Simulation summary

TaCoSi (F-43m), temperature: 300, bands: hse06, carriers: holes, doping: 19
functional: AMSET without the carriers' screening of phonons (r2SCAN's bands fitted to HSE06's, with spin-orbit coupling)
hole mobility at 300 K (AMSET): 215 cm2/V·s
second-best-axis μp at 300 K computed with AMSET: 215 cm2/V·s
polar optical phonon (POP) fraction of intrinsic hole scattering at 300 K: 95 %
Fröhlich scattering rate for holes in the pristine material at 300 K: 12.2 per ps
μh (p = 10¹⁹ cm⁻³, 300 K, AMSET): 120 cm2/V·s
electrical conductivity σ computed with AMSET for 10¹⁹ cm⁻³ hole doping at 300 K: 192 S/cm

AlSi2 (I41/amd)
functional: r²SCAN
G-modulus: 29 GPa
E: 77 GPa

LiVO3 (P21/c)
functional: r²SCAN
E_form: -2.53 eV atom⁻¹

beryllium telluride (BeTe) (P63mc)
functional: HSE
calculated minimum direct band gap: 3.72 eV
measured: BeTe (F-43m): smallest direct gap = 4.1 eV (298 K)

ScNbN2 (P63/mmc)
functional: r²SCAN
cell volume per atom: 10.8 Å³ per atom

Ta2Mo4C3N3 (Pmm2)
functional: r²SCAN
volumetric mass density: 10.93 g/cc
E_hull (compound itself excluded from the hull): 12 meV per atom
cohesive energy: 6.94 eV atom⁻¹
DOS at EF: 0.13 per eV per atom

CsLiBe2I4Cl2 (P1)
functional: G0W0 from r2SCAN
lowest direct r2SCAN+G0W0 bandgap: 6.90 eV
minimum direct gap minus fundamental gap from G0W0 on top of r2SCAN: 0.17 eV

YBe2(BO3)2(OH) (C2)
functional: r2SCAN+rVV10
E_form: -2.85 eV atom⁻¹

OsN3F2 (P-1)
functional: r2SCAN+rVV10
remark: with a line 89% as strong at 137 cm⁻¹
wavenumber of the most intense Raman band in the 120–400 cm⁻¹ region: 163 cm⁻¹

Ag3TaTe4 (P-43m)
functional: r2SCAN+rVV10
cell volume per atom: 32.2 Å³ per atom

Sc2TeS2 (Immm)
functional: HSE
calculated minimum direct band gap: 2.07 eV

bismuth indate (BiInO3) (R3c)
functional: r2SCAN+rVV10
maximum phonon frequency ω_max at the Gamma point (no NAC): 626 cm⁻¹
frequency ω of the phonon with the highest infrared intensity: 234 cm⁻¹
relative contribution of the strongest band to the total infrared intensity: 35 %
band strength A of the most intense infrared absorption: 1668 km/mol per formula unit
total IR intensity per unit volume: 66.77 km/mol per Å³